Computed values

BeSnAsP in Cc | r²SCAN | max. EO coefficient r$_{ij}$: 1.35 pm/V | maximum n³r: 48.3 pm/V | maximum n³r/ε with ε along the applied field: 3.86 pm/V
HgZn$_3$Te$_4$ in Pmn2$_1$ | r²SCAN+rVV10 and r²SCAN | elastic stiffness constant C$_{11}$: 79.5 GPa | elastic stiffness constant C$_{12}$: 38.6 GPa | elastic stiffness constant C$_{13}$: 28.7 GPa | elastic stiffness constant C$_{22}$: 79.5 GPa | elastic stiffness constant C$_{23}$: 28.7 GPa | elastic stiffness constant C$_{33}$: 97.7 GPa
β-diplatinum silicide | r²SCAN | K$_0$: 215 GPa
ZnPdO3 in R-3 | r²SCAN | average on-site force constant of Zn: 137 N/m | average on-site force constant of Pd: 593 N/m | average on-site force constant of O: 226 N/m
CdPt$_3$O$_6$ in Cmmm | r²SCAN | Fröhlich α (electrons): 0.832 | electron polaron binding energy E$_p$: 28 meV | effective mass of the electron polaron: 3.3 m₀ | average energy of the polar longitudinal-optic modes: 33 meV
Mo$_3$Te$_2$Se$_4$ in P3m1 | r²SCAN+rVV10 | mean atomic volume: 22.9 A^3/atom
Al$_5$Sb$_3$Te$_3$ in Pmm2 | r²SCAN+rVV10 and r²SCAN | elastic stiffness constant C$_{44}$: 27.3 GPa | elastic stiffness constant C$_{55}$: 31.6 GPa | elastic stiffness constant C$_{66}$: 11.8 GPa
NbCoSi in Pnma, hole carriers | r²SCAN + spin-orbit coupling (remark: The undoped crystal's own electrons and holes change the coefficient by 10 μV/K or more up to 10²¹ per cm³ at 300 K, up to 10²¹ at 600 K and up to 10²¹ at 900 K, and the second set's often at heavier doping and lower temperature too. Those values, of which some even have their sign reversed, hang on the overlap, and on giving electrons and holes the same relaxation time) | absolute Seebeck coefficient S(T = 900 K) at doping level N = 1e+18 cm⁻³: -2 μV K⁻¹ | absolute Seebeck coefficient S(T = 900 K) at doping level N = 1e+19 cm⁻³: -2 μV K⁻¹ | absolute Seebeck coefficient S(T = 900 K) at doping level N = 1e+20 cm⁻³: -1 μV K⁻¹ | absolute Seebeck coefficient S(T = 900 K) at doping level N = 1e+21 cm⁻³: 8 μV K⁻¹